DFT results

| compound | space group | system | theory | remark | result |
|---|---|---|---|---|---|
| Pb₆S₅Te | P2/m | (110) facet, 7.3 Å thick film | HSEsol+SOC | - | calculated smallest valence-to-conduction band gap at the same k-point 1.440 eV |
| InZrSc | - | (100)-oriented slab, thickness ~8 Å, Ga replacing the outermost In atoms | PBEsol | - | nearest-neighbor distance averaged over all atoms 2.943 Å; thickness t measured between outermost atomic centres 6.683 Å; first-neighbor distance from a substitutional site to the film's host atoms 2.861 Å |
| Sn₄AuPd₁₅ | P4/mmm | Pd_Sn× center (site 2 of 2), 40-site supercell, all Δμ = 0 relative to the elemental phases | mBEEF | doubtful: it includes the strain energy of another functional's geometry | formation energy E_f 2.3 eV |
| Ga2Al3As3Sb2 | I-4m2 | (100) surface, 4.2 Å film | HSE06 | - | CBM depth below vacuum 3.5 eV |
| OsCsNO₃ | Pnma | (010) facet, 10.9 Å thick film | HISS+SOC | doubtful: it includes the strain energy of another functional's geometry | surface energy per unit area 0.1 J/m2 |
| AlCu₂Ag | P4mm | (110) facet, 4.3 Å thick film | r2SCAN | - | D(E) averaged from about 0.2 eV below to about 0.2 eV above EF 0.521 states/eV per atom |
| TiRb₂Cl₄Br₂ | I4/mmm | (101) facet, 11.7 Å thick film | HISS | - | CBM depth below vacuum 4.0 eV |
| Al₅Co₄V | P4/mmm | (101) facet, 8.3 Å thick film | PBEsol+DMFT | - | largest local d moment surviving at long times in the paramagnet 1.085 Bohr magnetons; largest equal-time local magnetic moment of any d shell 2.118 Bohr magnetons; quasiparticle mass renormalisation 2.584 |